Simulation summary

DFT (PBEsol) predicts that NaHS (I4/m) (biaxial ε$_∥$ = +1.2%, (001) plane) has an ε(0) of 11. DFT (PBEsol) gives Ba$_2$MgAs$_2$ (Cmc2$_1$) (remark: doubtful) an ε(0) of 17.